First-principles data

1. CaHf0.75Ti0.25O3/KNbO3 heterostructure (substrate: SrTiO3(001)): a dielectric-dependent hybrid + spin-orbit coupling (remark: this method failed a lab check: barrier for electrons) ΔE_c (KNbO3 relative to CaHf0.75Ti0.25O3) -1.948 eV
2. β-Al1.5In0.25Ga0.25O3/β-(Al0.25Ga0.75)2O3 heterostructure (substrate: β-Al1.5In0.25Ga0.25O3(−201)): a dielectric-dependent hybrid + spin-orbit coupling ΔE_c (β-(Al0.25Ga0.75)2O3 relative to β-Al1.5In0.25Ga0.25O3) -0.662 eV, calculated band gap of β-Al1.5In0.25Ga0.25O3 6.357 eV, calculated band gap of β-(Al0.25Ga0.75)2O3 5.599 eV
3. InAs/AlPSb (93.75% Sb) heterostructure (substrate: InAs(110)): HSE06 + spin-orbit coupling ΔE_c (AlP0.0625Sb0.9375 relative to InAs) 1.323 eV, ΔE_v (InAs relative to AlP0.0625Sb0.9375) -0.199 eV, calculated band gap of InAs 0.300 eV, calculated band gap of AlP0.0625Sb0.9375 1.424 eV
4. GaAs0.4375P0.5625/In0.125Al0.875As0.125P0.875 on GaAs0.4375P0.5625(001): HSE06 + spin-orbit coupling ΔE_c (In0.125Al0.875As0.125P0.875 relative to GaAs0.4375P0.5625) -0.524 eV, ΔE_v (GaAs0.4375P0.5625 relative to In0.125Al0.875As0.125P0.875) 0.645 eV, calculated band gap of GaAs0.4375P0.5625 2.023 eV, calculated band gap of In0.125Al0.875As0.125P0.875 2.143 eV
5. PbSnO3/BaZr0.5Hf0.5O3 heterostructure (substrate: BaZr0.5Hf0.5O3(001)): a dielectric-dependent hybrid + spin-orbit coupling (remark: this method failed a lab check: barrier for electrons) ΔE_c (BaZr0.5Hf0.5O3 relative to PbSnO3) 1.876 eV
6. Al0.5Ga0.5As0.625P0.375/In0.6875Al0.3125P on GaAs(001): HSE06 + spin-orbit coupling ΔE_c (In0.6875Al0.3125P relative to Al0.5Ga0.5As0.625P0.375) 0.079 eV, ΔE_v (Al0.5Ga0.5As0.625P0.375 relative to In0.6875Al0.3125P) 0.179 eV, calculated band gap of Al0.5Ga0.5As0.625P0.375 1.879 eV, calculated band gap of In0.6875Al0.3125P 2.137 eV
7. ZnSSe (93.75% Se)/AlAs heterostructure (substrate: Ge(110)): HSE06 + spin-orbit coupling (remark: this method failed a lab check: barrier for electrons) ΔE_c (AlAs relative to ZnS0.0625Se0.9375) 0.180 eV
8. InAlSb (37.5% In)/AlSb heterostructure (substrate: In0.375Al0.625Sb(110)): HSE06 + spin-orbit coupling ΔE_c (AlSb relative to In0.375Al0.625Sb) 0.020 eV, ΔE_v (In0.375Al0.625Sb relative to AlSb) 0.115 eV, calculated band gap of In0.375Al0.625Sb 1.226 eV, calculated band gap of AlSb 1.360 eV
9. In0.1875Al0.0625Ga0.75N/GaN heterostructure (substrate: GaN(0001)): HSE06 + spin-orbit coupling ΔE_c (GaN relative to In0.1875Al0.0625Ga0.75N) 0.417 eV, calculated band gap of In0.1875Al0.0625Ga0.75N 2.653 eV, calculated band gap of GaN 3.223 eV
10. In0.75Al0.25As0.875Sb0.125/In0.0625Al0.9375As0.4375Sb0.5625 heterostructure (substrate: GaSb(110)): HSE06 + spin-orbit coupling ΔE_c (In0.0625Al0.9375As0.4375Sb0.5625 relative to In0.75Al0.25As0.875Sb0.125) 0.994 eV, ΔE_v (In0.75Al0.25As0.875Sb0.125 relative to In0.0625Al0.9375As0.4375Sb0.5625) -0.008 eV, calculated band gap of In0.75Al0.25As0.875Sb0.125 0.471 eV, calculated band gap of In0.0625Al0.9375As0.4375Sb0.5625 1.457 eV
11. In0.125Ga0.875P0.875Sb0.125/GaAs heterostructure (substrate: GaAs(001)): HSE06 + spin-orbit coupling ΔE_c (GaAs relative to In0.125Ga0.875P0.875Sb0.125) -0.252 eV, ΔE_v (In0.125Ga0.875P0.875Sb0.125 relative to GaAs) -0.109 eV, calculated band gap of In0.125Ga0.875P0.875Sb0.125 1.665 eV, calculated band gap of GaAs 1.304 eV
12. In0.125Ga0.875As0.375Sb0.625/GaSb on InAs(001): HSE06 + spin-orbit coupling ΔE_c (GaSb relative to In0.125Ga0.875As0.375Sb0.625) 0.417 eV, ΔE_v (In0.125Ga0.875As0.375Sb0.625 relative to GaSb) -0.119 eV, calculated band gap of In0.125Ga0.875As0.375Sb0.625 0.313 eV, calculated band gap of GaSb 0.610 eV